DFT results

According to r2SCAN, Li2RaBaH6 (P4/mmm) has a mass density of 4.76 g/cm3, an energy relative to competing phases of 2 meV/atom and an E$_{coh}$ of 2.66 eV per atom. According to PBE, tetragonal Cs$_{2}$Cu$_{9}$Te$_{2}$Se$_{5}$ (I4mm, No. 107) has a mass density of 6.25 g/cm3, an energy relative to competing phases of 13 meV/atom, an E$_{coh}$ of 3.16 eV per atom and a Fermi-level density of states of 0.39 per eV per atom. According to r2SCAN, tetragonal Yb$_{3}$S$_{2}$F$_{4}$ (I4/mmm, No. 139) has a mass density of 7.92 g/cm3, an energy relative to competing phases of -76 meV/atom, an E$_{coh}$ of 5.18 eV per atom and a Fermi-level density of states of 1.46 per eV per atom. Experimentally, Li2GeO3 (orthorhombic, Cmc21) has a density of 3.53 g/cm³. According to r2SCAN, Li2GeO3 (C2/m) has a mass density of 4.45 g/cm3, an energy relative to competing phases of -42 meV/atom and an E$_{coh}$ of 4.73 eV per atom. At the r2SCAN level, ErOsSi (P-62m) shows a mass density of 12.55 g/cm3, an energy relative to competing phases of 49 meV/atom and a Fermi-level density of states of 0.28 per eV per atom. At the r2SCAN level, ThIr3B2 (P6/mmm) shows a mass density of 16.48 g/cm3, an energy relative to competing phases of 19 meV/atom, an E$_{coh}$ of 7.33 eV per atom and a Fermi-level density of states of 0.36 per eV per atom. As measured, Pb3(PO4)2 (C2/c) has a density of 7.45 g/cm³. According to r2SCAN+rVV10, beta-trilead bis(orthophosphate) has a mass density of 7.78 g/cm3, an energy relative to competing phases of 5 meV/atom and an E$_{coh}$ of 5.12 eV per atom. At the r2SCAN+rVV10 level, cubic YPd$_{3}$H (Pm-3m, No. 221) shows a mass density of 9.71 g/cm3, an E$_{coh}$ of 4.71 eV per atom and a Fermi-level density of states of 0.24 per eV per atom.